DFT results

bond-breaking step MoCl₄* → MoCl₃* + chlorine adatom on molybdenum (110) with a preadsorbed NH density of 7.1 nm⁻², periodic surface cell of 1.12 square nanometres / rev-vdW-DF2 (remark: this method missed its lab check on clean surfaces' barriers; the layer has a lower arrangement that the search missed; the barrier may be far too high, as the path may not begin at the reactant's lowest pose; the layer rearranges into a higher form than its reference, and a lower one may exist; the search may have missed a lower arrangement of the layer) / saddle-point energy with respect to the gaseous reactant -4.51 eV / difference in gas-referenced transition-state energy between the covered and clean surfaces (covered − clean) 1.06 eV